Computed values

PET-OMAD-S (machine-learned potential) predicts that CsCuCdS2 (space group Cmme) has a Voigt–Reuss–Hill shear modulus of 7.73 GPa, a Young's modulus E in the Hill approximation of 20.67 GPa, a Γ-point frequency of the computational cell's topmost phonon branch of 393.5 1/cm, a Hill-averaged Poisson ratio of 0.337, an isotropic aggregate VP of 2.565 km/s and a transverse wave speed cT in a polycrystalline solid of 1.273 km/s. DFT-HSE06 predicts that a (11-20) slab of Fe1 Ni3 (space group R-3m, No. 166) (7.4 Å slab) (remark: doubtful: the run may have ended in a false, metastable or unconverged electronic or spin state) has a magnetic moment of 1.39 μ_B/atom. PET-OMat-S (machine-learned potential) gives neutral antisite Pd on the Pt sublattice (PdPt) (site 3 of 5) in Pd1 Pt14 W1 (space group P4/mmm, No. 123) (pure-element reservoirs, 32-atom supercell) an E_f of -0.05 eV. HISS gives Ce1 Cs1 Cu1 S3 (space group Cmcm, No. 63) a theoretical max. energy gap near EF of 2.299 eV and a theoretical E_LUMO − E_HOMO of 2.299 eV. DFT-r2SCAN gives Si on the Al site (SiAl) (site 4 of 4) in Al9 Cu2 Ir1 (space group P4/mmm, No. 123) (sublattice concentration 1/36) a lattice constant a of 3.873 Å, a unit-cell edge length c of 11.61 Å, an avg. dopant–NN distance (12 neighbors) of 2.750 Å and a volume change per atom of -0.291 %. DFT-PBEsol gives Au1 Cu3 In8 (space group P422, No. 89) an enthalpy of formation of -0.07 eV atom⁻¹. EV93 predicts that Al on the In site (AlIn) in In1 K1 O2 (space group R-3m, No. 166) (sublattice concentration 1/7) has a theoretical max. energy gap near EF of 2.887 eV and a theoretical E_LUMO − E_HOMO of 2.887 eV. DFT-r2SCAN gives neutral antisite Pd on the Y sublattice (PdY) in Al1 Cu1 Mg3 Pd1 Y3 (space group P3, No. 143) (supercell size: 27 atoms) an average outward relaxation of the first-neighbor shell around the defect of -0.155 Å and a maximum host-atom displacement of 0.495 Å. DFT-r2SCAN gives the (001) surface of Nb5Ru6Pd (space group Immm) (12.7 Å film) an average nearest-neighbor distance of 2.614 Å, a slab thickness between the outermost nuclei of 11.15 Å and a shortest interatomic distance d_min of 2.484 Å. DFT (LDA) gives O substituting for N (next to 3 Hf and 3 V) in HfV3Ga2N2 (space group P3m1) (1 in 8) (remark: doubtful: it includes the strain energy of another functional's geometry) a ΔE_sub of -0.58 eV. DFT-r2SCAN gives a neutral Sb vacancy (VSb) (site 4 of 4) in Al1 As2 Ga5 Sb4 (space group Cm, No. 8) (pure-element reservoirs, 36-atom supercell) (remark: doubtful) an E_f of 2.76 eV. HSEsol predicts that Co substituting for Ni in MgNi2O4 (space group Cmcm) (1 in 12) has a total spin moment ms of the cell of 11 μ_B and a largest atomic spin magnetic moment of 1.498 μ_B. DFT-r2SCAN gives Ag1 Ca1 Mo1 O6 Sr1 (space group Cm, No. 8) a mean interatomic distance between calcium and its 5 nearest neighbouring atoms of 2.383 Å and a mean interatomic distance between strontium and its 5 nearest neighbouring atoms of 2.512 Å. r²SCAN-L predicts that Zn on the Ni site (ZnNi) in Al3 Ni2 Sc1 (space group P63/mmc, No. 194) (sublattice concentration 1/16) (remark: doubtful: it includes the strain energy of another functional's geometry) has a ΔE_sub of 1.22 eV. HISS predicts that a (001) slab of Cs1 Ga1 Hg2 Se4 (space group I222, No. 23) (9.1 Å slab) has an ionization potential (IP) of 6.48 eV. HSE06+D3(BJ) predicts that Hf1 S2 Se1 Te3 Zr2 (space group Cm, No. 8) (remark: doubtful: it includes the strain energy of another functional's geometry) has an enthalpy of formation of -1.35 eV atom⁻¹.